Simulation summary

La3RuCu (space group P-1) / r2SCAN meta-GGA / ρλ along the worst axis 36.8 ×10⁻¹⁶ Ω m²